{"formula": "Co3Ni2", "sg": "R-3m", "case": "(01-12) surface", "xc": "r2SCAN", "specific surface energy [J/m²]": 2.49}
{"formula": "KSCN", "sg": "Pbcm", "case": "(112) surface", "xc": "r2SCAN", "specific surface energy [J/m²]": 0.15}
{"formula": "AlMn2C", "sg": "P6_3/mmc", "case": "(10-10) facet", "xc": "r2SCAN", "specific surface energy [J/m²]": 1.71}
{"formula": "GaBiO4", "sg": "Cmmm", "case": "(311) facet", "xc": "r2SCAN", "specific surface energy [J/m²]": 0.64}
{"formula": "Sn3Zr5", "sg": "P6_3/mcm", "case": "(10-10) facet", "xc": "PBEsol", "specific surface energy [J/m²]": 1.69}
{"formula": "Ca7Ge3N2", "sg": "I4/mmm", "case": "(001) facet", "xc": "r2SCAN", "specific surface energy [J/m²]": 0.39}
{"formula": "CoNi", "sg": "R-3m", "case": "(02-21) surface", "xc": "r2SCAN", "specific surface energy [J/m²]": 2.51}
{"formula": "β-trisilicon tetranitride", "sg": "P6_3/m", "case": "(10-10) facet", "xc": "r2SCAN", "remark": "may be polar", "specific surface energy [J/m²]": 2.83, "experimental value": "Si3N4 (phase not stated): mean surface energy = 1.8 J/m² (clean powder)"}
{"formula": "AlMo5V6", "sg": "Immm", "case": "(101) facet", "xc": "r2SCAN", "specific surface energy [J/m²]": 2.92}
{"formula": "MgAg2GeO4", "sg": "I-4", "case": "(112) facet", "xc": "r2SCAN", "specific surface energy [J/m²]": 0.89}
{"formula": "K4Zr5O12", "sg": "P-3m1", "case": "(01-12) surface", "xc": "r2SCAN", "specific surface energy [J/m²]": 1.10}
{"formula": "MnAl3", "sg": "P42/mnm", "case": "(201) surface", "xc": "r2SCAN", "specific surface energy [J/m²]": 1.53}